Computed values

With LDA, we obtain for Se4 Sn1 Zr1 (P2/m) (remark: without LO-TO splitting) a highest phonon wavenumber at q = 0 (without LO–TO splitting) of 249 cm^-1. Calculations on Co2 Fe4 Mn1 (Fmm2) (-0.8% biaxial strain in the (001) plane) with PBE yield a maximum first-shell Fe–neighbour separation r_max of 2.468 Å and a relative change in the (001) interplanar spacing of 0.531 %.